Computed values

Bi2O3 in P-3m1 by r2SCAN+rVV10 → lowest Γ-point optical vibrational wavenumber -12 cm^-1, maximum zone-center phonon frequency with LO-TO splitting 517 cm^-1
trigonal Mg3Sb2 by r2SCAN+rVV10 → lowest Γ-point optical vibrational wavenumber 78 cm^-1, maximum zone-center phonon frequency with LO-TO splitting 268 cm^-1, mean infrared-active phonon frequency 137 cm^-1
K2Na(BF4)3 in P212121 by r2SCAN+rVV10 → lowest Γ-point optical vibrational wavenumber 23 cm^-1, maximum zone-center phonon frequency with LO-TO splitting 1165 cm^-1
Nb3Na2KO9 in P3c1, #158 by r2SCAN+rVV10 → lowest Γ-point optical vibrational wavenumber 78 cm^-1, maximum zone-center phonon frequency with LO-TO splitting 925 cm^-1
AgKTe in P63/mmc, #194 by r2SCAN+rVV10 → lowest Γ-point optical vibrational wavenumber 42 cm^-1, maximum zone-center phonon frequency with LO-TO splitting 161 cm^-1
ZnCl2 in R3, #146 by r2SCAN+rVV10 → lowest Γ-point optical vibrational wavenumber 64 cm^-1, maximum zone-center phonon frequency with LO-TO splitting 324 cm^-1, mean infrared-active phonon frequency 122 cm^-1
ScSCl in Pmmn, #59 by r2SCAN+D4 → lowest Γ-point optical vibrational wavenumber 104 cm^-1, maximum zone-center phonon frequency with LO-TO splitting 429 cm^-1
Sn2RbCl5 in I4/mcm, #140 by r2SCAN+rVV10 → lowest Γ-point optical vibrational wavenumber -10 cm^-1, maximum zone-center phonon frequency with LO-TO splitting 264 cm^-1